First-principles data

A copper-on-palladium substitution (13-fold site) in Pd<sub>6</sub>Al<sub>5</sub> (space group C2/m) (1 in 18) was studied in DFT (r2SCAN), where its substitution energy E<sub>sub</sub> equals 1.20 eV.
Within r2SCAN+rVV10, Ta substituting for Lu in zircon-type LuVO4 (space group I41/amd) (1 in 6) (remark: doubtful: it includes the strain energy of another functional's geometry) is found to have a substitution energy E<sub>sub</sub> of 4.37 eV.
Sb substituting for Ni in NiTiO3 (space group R3c) (1 in 8) was studied in r2SCAN+rVV10 (remark: not the ground state), where its substitution energy E<sub>sub</sub> equals 2.78 eV.
Cl substituting for Se (site 3 of 3) in In6GaTe4Se3 (space group Cm) (1 in 9) was studied in DFT (r2SCAN) (remark: doubtful: it includes the strain energy of another functional's geometry), where its substitution energy E<sub>sub</sub> equals -0.34 eV.
Ni substituting for Pd in Heusler ScPd2In (space group Fm-3m) (1 in 16) was studied in optB88-vdW (remark: doubtful: it includes the strain energy of another functional's geometry), where its substitution energy E<sub>sub</sub> equals 0.80 eV.
Within hybrid DFT (HSE06), an arsenic-on-titanium substitution in TiRh<sub>3</sub> (space group Pm-3m) (1 in 8) is found to have a substitution energy E<sub>sub</sub> of 1.76 eV.
Within optB88-vdW, a lead-on-niobium substitution in NbPt<sub>2</sub> (space group Immm) (1 in 9) (remark: doubtful: it includes the strain energy of another functional's geometry) is found to have a substitution energy E<sub>sub</sub> of 3.73 eV.
Within hybrid DFT (HSE06), Pb substituting for Al in RuAl2 (space group Fddd) (1 in 32) is found to have a substitution energy E<sub>sub</sub> of 3.74 eV.
An arsenic-on-sulfur substitution (site 2 of 2) in ZnIn<sub>2</sub>S<sub>2</sub>Se<sub>2</sub> (space group P1) (1 in 10) was studied in TM (remark: doubtful: it includes the strain energy of another functional's geometry), where its substitution energy E<sub>sub</sub> equals 2.01 eV.
Within hybrid DFT (HSE06), a gallium-on-indium substitution in Pt<sub>9</sub>ZnIn<sub>2</sub> (space group P4/mmm) (1 in 4) is found to have a substitution energy E<sub>sub</sub> of -0.17 eV.
Within hybrid DFT (HSE06), a silicon-on-gallium substitution (site 3 of 3) in InGaP<sub>2</sub> (space group P-4m2) (1 in 8) (remark: doubtful: it includes the strain energy of another functional's geometry) is found to have a substitution energy E<sub>sub</sub> of 1.59 eV.
Within DFT (r2SCAN), an antimony-on-palladium substitution in CsCl-type PdAl (1 in 16) (remark: doubtful) is found to have a substitution energy E<sub>sub</sub> of 3.64 eV.
Within hybrid DFT (HSE06), In substituting for Ge in GeSb4Se4 (space group P-3m1) (1 in 4) (remark: doubtful: it includes the strain energy of another functional's geometry) is found to have a substitution energy E<sub>sub</sub> of -0.46 eV.
Zn substituting for Co in SrCo2Al9 (space group P6/mmm) (1 in 4) was studied in DFT (PBEsol), where its substitution energy E<sub>sub</sub> equals 2.89 eV.
A hafnium-on-lead substitution in rock-salt PbSe (1 in 16) was studied in DFT (r2SCAN) (remark: doubtful), where its substitution energy E<sub>sub</sub> equals -0.20 eV.
A zinc-on-ruthenium substitution in L21 NbRu<sub>2</sub>Al (1 in 16) was studied in DFT (r2SCAN), where its substitution energy E<sub>sub</sub> equals 1.84 eV.
Within rMS-RPBEl, an indium-on-silicon substitution in RuNi<sub>3</sub>Si<sub>8</sub> (space group Fmmm) (1 in 16) (remark: doubtful: it includes the strain energy of another functional's geometry) is found to have a substitution energy E<sub>sub</sub> of 1.29 eV.
Sc substituting for Mo (site 2 of 4) in Mo₄SSeTe₆ (space group P1) (on 1 of 16 sublattice sites) was studied in r2SCAN+rVV10, where its substitution energy E<sub>sub</sub> equals -1.68 eV.
Within hybrid DFT (HSE06), Ga substituting for Al (8-fold site) in Pd5Al3 (space group Pbam) (1 in 12) is found to have a substitution energy E<sub>sub</sub> of 0.57 eV.
Within DFT (PBEsol), a silver-on-aluminum substitution in Al<sub>6</sub>Ge<sub>5</sub> (space group R-3c) (1 in 24) (remark: doubtful) is found to have a substitution energy E<sub>sub</sub> of 0.88 eV.
An oxygen-on-fluorine substitution (5-fold site) in Fr<sub>4</sub>TlF<sub>5</sub> (space group I4) (1 in 15) was studied in r2SCAN+rVV10, where its substitution energy E<sub>sub</sub> equals 3.78 eV.
Within PBEsol+D3, a sulfur-on-nitrogen substitution (next to 1 Al and 3 Ga) in GaAlN<sub>2</sub> (space group R3m) (1 in 16) (remark: doubtful: it includes the strain energy of another functional's geometry) is found to have a substitution energy E<sub>sub</sub> of 2.53 eV.
Ni substituting for Mo in scheelite-type BaMoO4 (space group I41/a) (1 in 4) was studied in r2SCAN+rVV10, where its substitution energy E<sub>sub</sub> equals 10.24 eV.
Within SOGGA, a gallium-on-boron substitution (site 2 of 3) in AlB<sub>5</sub>N<sub>6</sub> (space group C2) (1 in 20) (remark: doubtful: it includes the strain energy of another functional's geometry) is found to have a substitution energy E<sub>sub</sub> of 2.49 eV.
A germanium-on-platinum substitution in fluorite-type PtAl<sub>2</sub> (1 in 16) was studied in DFT (r2SCAN) (remark: doubtful), where its substitution energy E<sub>sub</sub> equals 2.06 eV.
A platinum-on-calcium substitution in ilmenite-type CaSnO<sub>3</sub> (1 in 6) was studied in optB86b-vdW (remark: doubtful: it includes the strain energy of another functional's geometry), where its substitution energy E<sub>sub</sub> equals 8.30 eV.
Within hybrid DFT (HSE06), a ruthenium-on-vanadium substitution in VCo<sub>3</sub> (space group Pm-3m) (1 in 8) is found to have a substitution energy E<sub>sub</sub> of 3.06 eV.
A vanadium-on-silicon substitution in Ta<sub>2</sub>Si (space group I4/mcm) (1 in 8) was studied in DFT-LDA (remark: doubtful: it includes the strain energy of another functional's geometry), where its substitution energy E<sub>sub</sub> equals 2.38 eV.
A selenium-on-sulfur substitution (site 4 of 5) in Hf<sub>2</sub>TaS<sub>5</sub>Te (space group P3m1) (1 in 20) was studied in PET-MAD-S 1.6 (machine-learned potential) (remark: doubtful: it includes the strain energy of another functional's geometry), where its substitution energy E<sub>sub</sub> equals 0.49 eV.
A gallium-on-germanium substitution (site 4 of 7) in Ge<sub>13</sub>C (space group I-4m2) (1 in 26) was studied in DFT (PBEsol), where its substitution energy E<sub>sub</sub> equals 0.14 eV.
A selenium-on-nitrogen substitution in Hf<sub>6</sub>N<sub>2</sub>O (space group P-31m) (1 in 6) was studied in optB88-vdW (remark: doubtful: it includes the strain energy of another functional's geometry), where its substitution energy E<sub>sub</sub> equals 3.58 eV.
Within DFT (PBEsol), a tellurium-on-chlorine substitution in Rb<sub>2</sub>NbCl<sub>6</sub> (space group Fm-3m) (1 in 24) is found to have a substitution energy E<sub>sub</sub> of 1.99 eV.